Crystal  System  Theory  Remark  Transition level above valence band of amorphous In3GaZn2O8 (0/-1) [eV]  Transition level above valence band of amorphous In3GaZn2O8 (-1/-2) [eV]
Zn_Hf point defect close to the interface of amorphous HfO₂ on amorphous In₃GaZn₂O₈  d = 5.8 Å from interface 2 into a-HfO₂, local coordination 6 × O  TASK  one site in one model; a metastable level in HSE06; the same calculation in HSE06 missed its lab check  0.30  0.28